First-principles data

Mo₈CP₃ (space group #89); PBEsol; density of states within about 0.4 eV of the Fermi level: 0.690 states/eV per atom; energy of mixing from Mo2P and Mo2C in the I4/mcm structure: 44.16 meV/atom
Ti2CAs (space group P63/mmc), Al substituting for As, 25% Al; PBEsol; density of states within about 0.4 eV of the Fermi level: 0.507 states/eV per atom
Zr₆PtPd (space group #200), neutral Zr on the Pt site, 32-atom supercell; PBEsol; density of states within about 0.4 eV of the Fermi level: 1.168 states/eV per atom
Sc₄CS₃ (space group #139), Se-on-S substitution (site 2 of 2), 1 of 12 replaced; r2SCAN; density of states within about 0.4 eV of the Fermi level: 0.351 states/eV per atom
tetragonal MnN; vdW-DF2; density of states within about 0.4 eV of the Fermi level: 0.419 states/eV per atom; largest spin moment on one atom: 3.130 μB [lab value: MnN (θ, tetragonally distorted rocksalt, I4/mmm): ordered moment 3.3 μB (for Mn, 298 K, neutron powder diffraction)]
Pt₆AgSn (space group #123), neutral Pt on the Sn site, 32-atom supercell; r2SCAN; density of states within about 0.4 eV of the Fermi level: 0.860 states/eV per atom
Au₂Ag₈Zn (space group #12); PBEsol; density of states within about 0.4 eV of the Fermi level: 0.264 states/eV per atom
Y₄RuNi₃ (space group #123), neutral Ni vacancy (site 1 of 2), 32-atom supercell; N12; density of states within about 0.4 eV of the Fermi level: 0.609 states/eV per atom
V₃B₂ (space group #127), Ge-on-vanadium substitution (12-fold site), 1 of 18 replaced; HSE06; density of states within about 0.4 eV of the Fermi level: 0.267 states/eV per atom
CaNi2Al2 (space group Fmmm); PBEsol; density of states within about 0.4 eV of the Fermi level: 0.564 states/eV per atom
YPdZn (space group P-62m); HSE06; density of states within about 0.4 eV of the Fermi level: 0.524 states/eV per atom
Y₃InO (space group #194), neutral O vacancy, 30-atom supercell; r²SCAN+rVV10; density of states within about 0.4 eV of the Fermi level: 0.858 states/eV per atom
PdF₃ (space group #150); PBEsol; density of states within about 0.4 eV of the Fermi level: 0.442 states/eV per atom
BaMg₂PtSi (space group #107), neutral Pt vacancy, 25-atom supercell; r2SCAN (remark: doubtful: the average over energy may be far from the value at the Fermi level itself, and can even change the other way); density of states within about 0.4 eV of the Fermi level: 0.392 states/eV per atom
Ti₆PdSb (space group #200), Co-on-Pd substitution, 1 of 4 replaced; r²SCAN+SOC (remark: doubtful: the average over energy may be far from the value at the Fermi level itself, and can even change the other way); density of states within about 0.4 eV of the Fermi level: 1.083 states/eV per atom
Fe5CoPt4 (space group Pmmm); r2SCAN; density of states within about 0.4 eV of the Fermi level: 0.671 states/eV per atom; spin polarisation near the Fermi level: -63.91 %; largest spin moment on one atom: 3.319 μB